Computed values

formula & system & method & remark & +2/+1 CTL referenced to the VBM of amorphous In$_2$O$_3$ [eV] \\
\hline
single oxygen vacancy with an added NH unit near the amorphous HfO$_2$/amorphous In$_2$O$_3$ heterointerface & 1.0 Å into the amorphous HfO2 from interface 1 & TASK & one site in one model; a metastable level in HSE06; the passivant doesn't stay bonded at the defect; the same calculation in HSE06 missed its lab check & 0.73 \\